DFT results

DFT (r2SCAN) run on zincblende gallium(III) arsenide, O-O pair (O_{As}–O_{As}), charge +2, C2v symmetry, local vibrational mode: the 6th highest of 6 (remark: may lie within the host's longitudinal optical band) finished: wave number within the harmonic approximation = 290 1/cm
r2SCAN+rVV10 run on α-cristobalite SiO₂(101) with a single-silanol density of 4.9 nm⁻², gain peak (mostly the O-H stretch of hydrogen-bonded OH bonded to Al and Si) in the infrared difference spectrum (after less before, reacting groups only, field normal to the surface, 20 cm-1 line width) of the step Al-O-H* + HfCl4 → Al-O-HfCl3* + HCl (earlier: AlMe3 monomer binds at O-H and loses Me as CH4, then H2O replaces the grafted group's Me with OH, releasing CH4 (twice)), 1.6 nm² supercell (remark: such values missed their lab check in r2SCAN+rVV10; the product may have lower forms) finished: wave number (harmonic) = 3128 1/cm
DFT (PBEsol) run on H/Si(100)-(2×1) at 1 ML coverage (one H on each dimerized Si), band of the C-C stretch of CH bonded to two C and Ru (mixed with the bend of CH bonded to two C and Ru; the 2nd highest in wavenumber of 3 such; one mode per cell) at the reacting site after the step Si-H* + Ru(EtCp)(dmpd) → Si-Ru(EtCp)* + Hdmpd (dmpd = 2,4-dimethylpentadienyl), 1.2 nm² supercell (remark: the product may have lower forms) finished: wave number (harmonic) = 1387 1/cm
DFT (r2SCAN) run on wurtzite beryllia, B replacing Be (B_{Be}), charge -3, C1 symmetry, local vibrational mode: the only one, mainly a stretch of O-B (remark: its lab check passed, but had no case like this) finished: wave number within the harmonic approximation = 1342 1/cm, harmonic LVM frequency for ¹⁰B instead of ¹¹B at the defect B site = 1380 1/cm, ¹⁸O-labelled mode wavenumber in the harmonic approximation (label replacing one ¹⁶O at 1.37 Å from the B of the defect) = 1317 1/cm
HSE06 at r2SCAN's lattice run on cubic Y2O3 (Ia-3), Si on Y's site next to Zr on Y's site, charge -1, C1 symmetry, local vibrational mode: the 2nd highest of 2 found about its light atoms, mainly a stretch of O-Si (remark: its lab check passed, but had no case like this) finished: wave number within the harmonic approximation = 712 1/cm
DFT (PBEsol) run on bare GaN(10-10), band of the Ga-N stretch of N bonded to three Ga and Hf (mixed with the symmetric Hf-N stretch of N bonded to three Ga and Hf; the higher in wavenumber of 2 such; one mode per cell) at the reacting site after the step HfCl4 → HfCl3* + Cl*, 1.0 nm² cell (remark: the product may have lower forms) finished: wave number (harmonic) = 504 1/cm
r2SCAN+rVV10 run on HfO₂(1̄11) (monoclinic, hydroxylated, terminal OH 2.3/nm², bridging OH 2.3/nm²), band of the O-H stretch of hydrogen-bonded OH bonded to two Hf (the lower in wavenumber of 2 such; one mode per cell) at the reacting site before the step O-H* + O-MoO2Cl* → (O)2MoO2* + HCl (earlier: MoO2Cl2 binds at O-H and loses Cl as HCl), 1.3 nm² supercell (remark: such values missed their lab check in r2SCAN+rVV10; other bonds also changed, which the equation doesn't show) finished: wave number (harmonic) = 3250 1/cm, harmonic wavenumber with deuterium substituted for hydrogen = 2369 1/cm
rev-vdW-DF2 run on (0001) face of 4H-SiC with each surface silicon capped by a single OH group, band of the O-H stretch of hydrogen-bonded OH bonded to Si (11 modes per cell) at the reacting site before the step O-H* + HfCl4 → O-HfCl3* + HCl, 1.0 nm² supercell (remark: an idealized termination) finished: intensity-weighted harmonic frequency ΣI_iω_i/ΣI_i = 3490 1/cm
DFT (PBEsol) run on bare Ru(0001), band of the wag of CH2 bonded to C and three Ru (one mode per cell) at the reacting site after the step ZnEt2 → ZnEt* + Et*, 1.0 nm² cell (remark: such values missed their lab check in r2SCAN+rVV10; the product may have lower forms) finished: wave number (harmonic) = 1432 1/cm
RPBE at r2SCAN's lattice run on monoclinic ZrO2 (P21/c), C on O's site next to Hf on Zr's site, charge +4, at a 3-fold site of O, C1 symmetry, local vibrational mode: the highest of 3 (remark: its lab check passed, but had no case like this; the structure may be metastable in r2SCAN) finished: wave number within the harmonic approximation = 1275 1/cm
HSE06 at r2SCAN's lattice run on zincblende SiGe (F4̄3m), P-F pair (P_{Ge}–Fᵢ), an ordered alloy, charge 0, C3v symmetry, local vibrational mode: the 2nd highest of 5, 2-fold degenerate finished: harmonic mode frequency ω (64-site supercell, Brillouin zone sampled at one point) = 447 1/cm
DFT (r2SCAN) run on cubic Sc2O3 (Ia-3), N on O's site next to N on O's site, charge +1, C2 symmetry, local vibrational mode: the only one, mainly a stretch of N-N (remark: its lab check passed, but had no case like this) finished: wave number within the harmonic approximation = 1108 1/cm, harmonic frequency with ¹⁵N substituted for ¹⁴N at both N atoms of the defect = 1071 1/cm
r2SCAN+rVV10 run on Mo(110) (clean), band of the umbrella of CH3 bonded to N (one mode per cell) at the reacting site after the step NMe2* → NMe* + CH3* (earlier: NMe2 is adsorbed alone), 1.1 nm² supercell (remark: such values missed their lab check in r2SCAN+rVV10; the product may have lower forms) finished: wave number (harmonic) = 1415 1/cm
DFT (PBEsol) run on Ir(111) (clean), band of the C-C stretch of CH3 bonded to C (2 modes per cell) at the reacting site after the step ZnEt2 → ZnEt* + Et*, 1.0 nm² supercell (remark: such values missed their lab check in r2SCAN+rVV10; the product may have lower forms) finished: intensity-weighted harmonic frequency ΣI_iω_i/ΣI_i = 1012 1/cm
DFT (r2SCAN) run on rhombohedral lanthanum aluminum oxide, Hf-H pair (Hf_{Al}–Hᵢ), charge 0, C1 symmetry, local vibrational mode: the highest of 3 found about its light atoms, mainly a stretch of Hf-H finished: wave number within the harmonic approximation = 1633 1/cm, harmonic frequency with the defect's H replaced by D = 1167 1/cm
r2SCAN+rVV10 run on hydroxyl-terminated α-Al₂O₃(0001) (15.3 μ-OH/nm²), band of the bend of OH bonded to two Al (mixed with the bend of OH bonded to two Al and Ti; the 3rd highest in wavenumber of 3 such; 2 modes per cell) at the reacting site after the step O-SiMe3* + TiCl4 → O-TiCl3* + SiMe3Cl (earlier: SiMe3(NMe2) binds at O-H and loses NMe2 as HNMe2), 1.4 nm² supercell (remark: such values missed their lab check in r2SCAN+rVV10; the product may have lower forms; less sure, as it couples to atoms that were held) finished: intensity-weighted harmonic frequency ΣI_iω_i/ΣI_i = 823 1/cm, harmonic wavenumber with deuterium substituted for hydrogen = 650 1/cm
r2SCAN+rVV10 run on amorphous InGaZnO4 with 6.9 OH per nm², band of the Al-O stretch of OH bonded to Al and In (mixed with the Al-O stretch of OH bonded to Al and Zn; one mode per cell) at the reacting site after the step O-AlCl2* + H2O → O-AlCl(OH)* + HCl (earlier: AlCl3 monomer binds at O-H and loses Cl as HCl), 1.2 nm² cell (remark: such values missed their lab check in r2SCAN+rVV10; one small patch, and a learned potential made the glass; noisy force constants; the product may have lower forms) finished: wave number (harmonic) = 664 1/cm, harmonic wavenumber with deuterium substituted for hydrogen = 670 1/cm
DFT (r2SCAN) run on zincblende gallium(III) phosphide, N-H pair (N_{P}–Hᵢ), charge +1, C3v symmetry, local vibrational mode: the 4th highest of 4 finished: wave number within the harmonic approximation = 425 1/cm, harmonic frequency with the defect's H replaced by D = 416 1/cm, harmonic frequency ω with nitrogen-15 substituted for the defect's nitrogen-14 atom = 416 1/cm
DFT (PBEsol) run on β-Si₃N₄(0001) with NH₂ and NH coverages of 6.0 and 6.0 nm⁻², band of the wag of NH2 bonded to Hf and Si (the 3rd highest in wavenumber of 3 such; one mode per cell) at the reacting site before the step N-H* + N-HfCl3* → (N)2HfCl2* + HCl (earlier: HfCl4 binds at N-H and loses Cl as HCl), 1.5 nm² supercell (remark: such values missed their lab check in r2SCAN+rVV10; less sure, as it couples to atoms that were held) finished: wave number (harmonic) = 701 1/cm
DFT (PBEsol) run on Ta(110) (clean), band of the C-H stretch of CH bonded to two C and two Ta (4 modes per cell) at the reacting site after the step RuCp2 → Ru(C5H5)* + C5H5*, 1.2 nm² supercell (remark: such values missed their lab check in r2SCAN+rVV10; the product may have lower forms) finished: intensity-weighted harmonic frequency ΣI_iω_i/ΣI_i = 2985 1/cm
r2SCAN+rVV10 run on clean Si₀.₇₅Ge₀.₂₅(001) with the 2×1 reconstruction, band of the wag of AsH2 bonded to Si (one mode per cell) at the reacting site after the step AsH3(g) → AsH2* + H* (at the two atoms of one dimer (bare Si and bare Si)), 2.4 nm² supercell (remark: the product may have lower forms) finished: wave number (harmonic) = 595 1/cm, harmonic wavenumber with deuterium substituted for hydrogen = 443 1/cm
rev-vdW-DF2 run on (NH₂ + H)/AlN(101̄0) at full coverage (one NH₂ atop each surface Al, one H atop each surface N), band of the bend of NH bonded to three Al (the 4th highest in wavenumber of 4 such; 2 modes per cell) at the reacting site before the step N-H* + N-Hf(NH2)3* → (N)2Hf(NH2)2* + NH3 (earlier: HfCl4 binds at N-H and loses Cl as HCl, then NH3 replaces the grafted group's Cl with NH2, releasing HCl (three times)), 0.9 nm² supercell finished: intensity-weighted harmonic frequency ΣI_iω_i/ΣI_i = 872 1/cm
HSE06 at r2SCAN's lattice run on wurtzite ZnO (P63mc), Mg on Zn's site next to Si on Zn's site, charge +2, Cs symmetry, local vibrational mode: the highest of 9 found about its light atoms (remark: its lab check passed, but had no case like this; further local modes may be missing) finished: wave number within the harmonic approximation = 852 1/cm
r2SCAN+rVV10 run on ZnS(110) (B3 structure) with a partially dissociated H₂S layer (1:1 with surface Zn, one-third present as SH + H), band of the scissor of SH2 bonded to Zn (the lower in wavenumber of 2 such; one mode per cell) at the reacting site after the step S-H* + SiMe3(NMe2) → S-SiMe3* + HNMe2, 1.2 nm² supercell (remark: the product may have lower forms) finished: wave number (harmonic) = 1134 1/cm, harmonic wavenumber with deuterium substituted for hydrogen = 816 1/cm